First-principles data

H_i–Ta_Hf in m-HfO2 (M_tot = 1 μ_B at q = +1, M_tot = 0 μ_B at q = 0, metastable state at q = +1) was studied in HISS (remark: one charge is never the lowest (negative U); a lower electronic state was found; one vibration describes it poorly; the host also self-traps holes; such values missed their lab check), where its full width at half maximum of the emission band at 0 K for hole capture at charge 0 equals 0.56 eV.